Q: What does B3LYP give for Mg2CdZnO4 (space group P4mm) (-4.5% biaxial strain parallel to (001))?
A: The calculated lowest direct bandgap is 3.169 eV.

Q: What does WC give for AgAl (space group P42/mmc)?
A: The N(E) within ~0.2 eV of EF is 0.310 states/eV per atom.

Q: What does PBEsol give for Cd2ZnSeTe2 (space group P3m1)?
A: The electron effective mass is 0.06 m_0.

Q: What does PBEsol give for InAl4P3As2 (space group R3m) (at p = 3 GPa)?
A: The static dielectric constant κ is 11.2.

Task: estimate the revTPSS result for Nb2Ti3Ir (space group R-3m).
Answer: N(E) within ~0.2 eV of EF 0.979 states/eV per atom

Q: What does DD-PBE0 give for YTlSe2 (space group P63/mmc) (-2% biaxial strain parallel to (0001))?
A: The calculated energy band gap is 1.86 eV.

Q: What does HSE06 give for FeCo2Pb (space group Fm-3m) (at the lattice parameters of FeCo2Ge)?
A: The N(E) within ~0.2 eV of EF is 0.104 states/eV per atom, the degree of spin polarisation around EF is 100 % and the maximum spin magnetic moment on a single atom is 3.287 Bohr magnetons.

Task: estimate the r²SCAN+rVV10 result for CdHg4Se3Te2 (space group Imm2) ((001) in-plane biaxial strain of +1.6%, no out-of-plane cell relaxation).
Answer: elastic strain energy 4.944 meV atom⁻¹ and avg. in-plane stress (+ = tension) 1.531 GPa